Calculated properties

aqueous-phase reaction between Br2 and Ge(OH)2(GeH3)2 forming GeH3Br and GeBr(OH)2(GeH3), undissociated molecules at 1 mol/L in pure water, no explicit solvent
functional: DLPNO-CCSD(T)/CBS//B3LYP-D4 plus ωB97M-V/SMD solvation
remark: checked against only a few measurements
ΔG at 25 °C: -246.2 kJ mol⁻¹

aqueous-phase reaction between S(O)2(OH)(OOH) and Si(SiH3)4 forming H2SO4 and Si(SiH3)3(OSiH3), undissociated molecules at 1 mol/L in pure water, no explicit solvent
functional: DLPNO-CCSD(T)/CBS//B3LYP-D4 plus ωB97M-V/SMD solvation
remark: checked against only a few measurements
ΔG at 25 °C: -491.6 kJ mol⁻¹

aqueous-phase reaction between HCl and GeF2(OH)(OSiH3) forming SiH3(OH) and GeF2Cl(OH), undissociated molecules at 1 mol/L in pure water, no explicit solvent
functional: ωB97M-V/SMD//B3LYP-D4
remark: checked against only a few measurements
ΔG at 25 °C: -21.9 kJ mol⁻¹
electronic energy difference ΔEel (products minus reactants): -21.3 kJ mol⁻¹